DFT results

MnFe2Ru (I4/mmm) | HSEsol | density of states within about 0.2 eV of the Fermi energy 0.946 states/eV per atom | mean carrier speed at the Fermi energy 4.126 10⁵ m/s
AgCu (P4/mmm) | DFT (PBEsol) | density of states within about 0.2 eV of the Fermi energy 0.288 states/eV per atom | mean carrier speed at the Fermi energy 9.959 10⁵ m/s | VRH shear modulus G 43.52 GPa | Young's modulus (Voigt–Reuss–Hill average) 118.2 GPa | elastic stiffness c11 212.9 GPa | elastic stiffness c12 87.11 GPa
In5N3P2 (R3m) | HISS | density of states within about 0.2 eV of the Fermi energy 0.046 states/eV per atom
CuNiSi2Zr (I-4m2), uniaxial ε_[100] = +2.4%, ε⊥ = 0 | r2SCAN+rVV10 | density of states within about 0.2 eV of the Fermi energy 0.266 states/eV per atom
MgLaIrGe2 (I-4m2) | r2SCAN+SOC | density of states within about 0.2 eV of the Fermi energy 0.459 states/eV per atom
Hf3Zr (Pm-3m) | DFT (LDA) | density of states within about 0.2 eV of the Fermi energy 1.412 states/eV per atom | mean carrier speed at the Fermi energy 4.408 10⁵ m/s
Heusler GeNi2Zn | DFT (r2SCAN) | density of states within about 0.2 eV of the Fermi energy 0.447 states/eV per atom | mean carrier speed at the Fermi energy 6.801 10⁵ m/s | free-carrier plasma energy averaged over all directions 6.962 eV | product of resistivity and electron mean free path, averaged over directions 7.176 10⁻¹⁶ Ω m²
AgPdZr4 (Cmmm) | rev-vdW-DF2 | density of states within about 0.2 eV of the Fermi energy 0.554 states/eV per atom
RuB (P-6m2) | SCAN | density of states within about 0.2 eV of the Fermi energy 0.240 states/eV per atom | mean carrier speed at the Fermi energy 7.403 10⁵ m/s
CoO6Sr3 (C2/m), at the lattice parameters of Ba3CoO6 | optB86b-vdW | density of states within about 0.2 eV of the Fermi energy 0.672 states/eV per atom | spin polarization near EF -97.06 % | max. atomic spin moment ms 1.416 μ_B
TiZn2Ga (P4/mmm), on the lattice of VZn2Ga | DFT (PBEsol) | density of states within about 0.2 eV of the Fermi energy 0.342 states/eV per atom | mean carrier speed at the Fermi energy 5.486 10⁵ m/s | free-carrier plasma energy averaged over all directions 4.815 eV | in-plane Drude plasma frequency 5.020 eV | unscreened plasma frequency along c 4.376 eV | product of resistivity and electron mean free path, averaged over directions 13.82 10⁻¹⁶ Ω m²
Ag3AuSc2 (P4mm) | r2SCAN+rVV10 | density of states within about 0.2 eV of the Fermi energy 0.361 states/eV per atom
Cu3Sn (I4/mmm) | hybrid DFT (HSE06) | density of states within about 0.2 eV of the Fermi energy 0.182 states/eV per atom | mean carrier speed at the Fermi energy 11.47 10⁵ m/s
CdHgTe2 (P3m1) | rVV10 | density of states within about 0.2 eV of the Fermi energy 0.599 states/eV per atom
AgCuIn (I4mm), (100) in-plane biaxial strain of -4.5% | DFT (PBEsol) | density of states within about 0.2 eV of the Fermi energy 0.278 states/eV per atom | mean carrier speed at the Fermi energy 11.41 10⁵ m/s | strain energy 8.500 meV per atom | average in-plane stress (tensile positive) -1.614 GPa
Cu4RbS3 (P4/mmm) | HISS (remark: doubtful: the average over energy may be far from the value at the Fermi level itself, and can even change the other way) | density of states within about 0.2 eV of the Fermi energy 0.356 states/eV per atom
Mn3Ni2 (P4/mmm) | DFT (r2SCAN) | density of states within about 0.2 eV of the Fermi energy 0.492 states/eV per atom | spin polarization near EF -36.43 % | max. atomic spin moment ms 3.839 μ_B
B2FeRe (Amm2), at the lattice parameters of MnFeB2 | hybrid DFT (HSE06) | density of states within about 0.2 eV of the Fermi energy 0.321 states/eV per atom | spin polarization near EF -1.11 % | max. atomic spin moment ms 2.637 μ_B
CN2VW2 (C2), at 15 GPa | DFT (PBEsol) | density of states within about 0.2 eV of the Fermi energy 0.329 states/eV per atom
Co2Ge3Ni (C2/m) | DFT (PBEsol) | density of states within about 0.2 eV of the Fermi energy 0.597 states/eV per atom | VRH shear modulus G 42.35 GPa | Young's modulus (Voigt–Reuss–Hill average) 115.9 GPa | VRH Poisson's ratio 0.368 | polycrystalline longitudinal sound velocity 4.817 km s⁻¹ | transverse wave speed cT in a polycrystalline solid 2.199 km s⁻¹
IrRh2Ga3 (P4/mmm) | DFT (LDA) | density of states within about 0.2 eV of the Fermi energy 0.370 states/eV per atom
Co4Ni (Immm), +1.2% biaxial strain in the (100) plane | DFT (PBEsol) | density of states within about 0.2 eV of the Fermi energy 1.109 states/eV per atom | spin polarization near EF -72.86 % | max. atomic spin moment ms 1.705 μ_B | strain energy 4.325 meV per atom | average in-plane stress (tensile positive) 5.356 GPa
InAl2NAs2 (Cm), at 12 GPa | r2SCAN+SOC | density of states within about 0.2 eV of the Fermi energy 0.052 states/eV per atom
Ba3InO (Pm-3m), (001) in-plane biaxial strain of +2% | TM | density of states within about 0.2 eV of the Fermi energy 0.966 states/eV per atom | strain energy 3.853 meV per atom | average in-plane stress (tensile positive) 0.945 GPa